Calculated properties

- beta-Si₃N₄, defect pair of a C atom occupying a Si lattice site and a Ti atom occupying a Si lattice site (C(Si)–Ti(Si)), charge -1, spin 1/2, about Cs symmetry, nucleus: C with 3 N at 1.34 to 1.41 Å, part of the defect, 2.92 Å from the atom with the most spin: HSE ¹³C hyperfine tensor eigenvalue with the smallest absolute value 21.4 MHz, ¹³C hyperfine principal value A_2 (intermediate in magnitude) 21.4 MHz, A(¹³C) principal value (largest in magnitude) 26.4 MHz, core-polarization contribution to the ¹³C isotropic hyperfine coupling constant -0.54 MHz